First-principles data

TASK on r2SCAN geometries predicts that ZnO (hexagonal, P63mc) with 2.78% Mn occupancy on the Zn site (1.2×10²¹ cm⁻³) (non-SOC calculation, ordered array of neutral impurities, host at its undoped r2SCAN lattice constants) (remark: not checked against measurements; the valence band edge is ill-defined) has a calculated centroid of the majority-spin Mn d-derived in-gap level, measured from the valence band maximum of 0.59 eV, a calculated bottom of the majority-spin Mn d level in the gap, above the valence band edge of 0.49 eV, a calculated top of the majority-spin Mn d level in the gap above the valence band edge of 0.69 eV, an occupancy of the majority-spin Mn d-like gap state of 100 % and a Mn contribution to the Mn d level within the band gap, majority-spin channel of 60 %.